## Al2AsSbO8 in P222, no. 16
PBE+D3 results
theoretical direct gap Eg,dir: 2.637 eV

## CaMg2N2 in P-3m1, no. 164
GGA-PBEsol results
bulk elastic modulus: 108 GPa

## CoNi3Sn4 in R3, no. 146
GGA-PBEsol results
N(EF): 0.574 states/eV per atom

## TiAlAs in Fdd2, no. 43
GGA-PBE results
DOS within ~0.2 eV of EF: 0.356 states/eV per atom

## Fe4C in P-43m
AM05 results
remark: doubtful: it includes the strain energy of another functional's geometry
formation enthalpy: 0.6 eV per atom

## Ca2N in R-3m, no. 166
GGA-PBEsol results
formation enthalpy: -0.9 eV per atom

## marcasite-type RuAs2, (001)-plane biaxial strain: +2.4%, cell clamped out of plane
HSE06@PBE results
theoretical band-gap energy: 1.0 eV
experiment: unstrained RuAs2 (Pnnm): optical gap 0.8 eV (powder, 295 K, approximate, diffuse reflectance)

## ZrNbIr2 in Pm, on the lattice of ZrNbNi2
r²SCAN results
mean NN distance: 2.545 Å
mean Ir-site bond distance (CN = 9): 2.666 Å

## Si2CGe in P-4m2, no. 115, (001)-plane biaxial strain: +2%, cell clamped out of plane
LDA results
DOS within ~0.2 eV of EF: 0.166 states/eV per atom
strain energy per atom: 9.703 meV/atom
average of the two in-plane principal stresses (tension taken as positive): 4.967 GPa

## Li2SrTa2O7 in I4/mmm, no. 139
LAK results
orientationally averaged effective hole mass (harmonic average): 1.545 m₀

## nickeline (NiAs) in P63/mmc, no. 194, under uniaxial strain of +1.5% in the [11-20] direction
LDA results
remark: doubtful
Fermi velocity averaged over the Fermi surface: 5.305 10⁵ m/s

## MgSiN2 in R3m
rSCAN results
volume: 11 Å³ per atom